First-principles data

otherwise H-covered Si(001)-2×1 with rebonded SB steps, reaction SiCl4(g) → SiCl3* + Cl* (dissociative adsorption) at the two atoms of the upper terrace's last dimer (bare Si and bare Si), 4.73 nm² cell
functional: transition-state theory on HSE06-D3(BJ)//r2SCAN+rVV10
remark: r2SCAN+rVV10 missed its lab check on barriers; a barrierless path may exist
decadic logarithm of the rate per available site in 1/s, from the gas phase over the barrier, at 1 Torr and 400 °C: 2.1
decadic logarithm of the rate per available site in 1/s, from the gas phase over the barrier, at 1 Torr and 600 °C: 2.1
decadic logarithm of the rate per available site in 1/s, from the gas phase over the barrier, at 1 Torr and 800 °C: 2.1
decadic logarithm of the rate per available site in 1/s, from the gas phase over the barrier, at 1 Torr and 1000 °C: 2.1
log k (base 10, s⁻¹) referenced to the adsorbed state, T = 400 °C: 9.2
log k (base 10, s⁻¹) referenced to the adsorbed state, T = 600 °C: 9.9

SiO₂(101) (α-cristobalite) with 4.9 F nm⁻², ligand transfer F* + SiCl(CH3)3 → Cl* + SiF(CH3)3, which hands Cl to a top Si atom (originally bonded to 3 O and 1 F), lateral cell area of 1.63 nm²
functional: transition-state theory on RPBE//r2SCAN+rVV10
remark: r2SCAN+rVV10 missed its lab check on barriers
log10 of the rate in s⁻¹ at which a free site reacts over the barrier with the gas at 1 Torr, 150 °C: -27.6
log10 of the rate in s⁻¹ at which a free site reacts over the barrier with the gas at 1 Torr, 250 °C: -22.3
log10 of the rate in s⁻¹ at which a free site reacts over the barrier with the gas at 1 Torr, 350 °C: -18.6

4H-SiC(0001) with bilayer steps and an adsorbed H layer, reaction SiCl2(g) + H* → SiHCl2* (insertion in a surface bond) at a surface C atom at a step's edge, 2.62 nm² slab cell
functional: transition-state theory on RPBE//r2SCAN+rVV10
remark: not checked against measurements
decadic logarithm of the rate per available site in 1/s, from the gas phase over the barrier, at 1 Torr and 1100 °C: -7.0
decadic logarithm of the rate per available site in 1/s, from the gas phase over the barrier, at 1 Torr and 1350 °C: -5.5
decadic logarithm of the rate per available site in 1/s, from the gas phase over the barrier, at 1 Torr and 1600 °C: -4.4

β-Si3N4(0001) with 6.0 NH2 and 6.0 NH per nm², etch step (*N)2(*NH)SiH + HF(g) → (*N)2SiHF···*NH2 (HF adding across the Si-N back bond (to *NH)), 1.50 nm² cell
functional: transition-state theory on rev-vdW-DF2//r2SCAN+rVV10
remark: r2SCAN+rVV10 missed its lab check on barriers; a higher saddle may lie on the way
log base 10 of the number of barrier crossings per second per open site from the gas at 250 °C and 1 Torr: -1.8
log base 10 of the number of barrier crossings per second per open site from the gas at 600 °C and 1 Torr: -0.1
decadic logarithm of the barrier-crossing rate constant in s⁻¹ from the adsorbed state at 25 °C: -6.8
decadic logarithm of the barrier-crossing rate constant in s⁻¹ from the adsorbed state at 250 °C: 1.4
decadic logarithm of the barrier-crossing rate constant in s⁻¹ from the adsorbed state at 600 °C: 5.8